First-principles data

Calculations on brookite-type TiO<sub>2</sub> in which tin replaces 1 of the titanium atoms in 8 formula units (under stress-free conditions) with DFT-LDA (remark: the same calculation in r2SCAN+rVV10 missed its lab check; these methods wrongly put other TiO2 phases below rutile; the brookite cell's phonons weren't tested) yield an energy relative to the rutile phase of -10.2 meV per formula unit.
Calculations on V on Pt(100) in pseudomorphic registry (1 ML) with r2SCAN+rVV10 yield a work function of 4.16 eV, a shortest distance from the first layer to substrate Pt of 2.60 Å, a Bader charge per atom of the first layer of 0.77 e, a magnitude of the top layer's Hirshfeld spin moment per atom of 2.89 μB and a top layer's d-band centre relative to the Fermi level of 0.57 eV.
With r²SCAN, we obtain for the C<sub>O</sub> defect in α-quartz SiO<sub>2</sub> [P3<sub>2</sub>21, trigonal] (spin magnetic moments of 1 and 0 μB in charge states -1 and -2, respectively) a mass-weighted displacement ΔQ between the charge states (-1/-2) of 8.50 amu^½ Å and a largest displacement of an atom between the charge states (-1/-2) of 1.31 Å.
Calculations on an O atom (bonded to 2 In and 1 Zn; 3.86 Å from the defect) at an O vacancy holding one H (charge +1; as H on metal; the missing O was bonded to 1 In, 1 Ga and 2 Zn; nearest metals Zn at 1.6 Å, In at 2.0 Å, Ga at 2.5 Å, Zn at 3.1 Å and Zn at 3.3 Å) in amorphous multicomponent oxide with In, Ga and Zn cations in a mole ratio of 1:1:2 with r²SCAN (remark: such values missed their lab check; a learned potential made the glass; includes a lasting rearrangement of the glass) yield a quadrupole coupling C_Q of ¹⁷O of 4.33 MHz and a field-gradient asymmetry η of 0.17.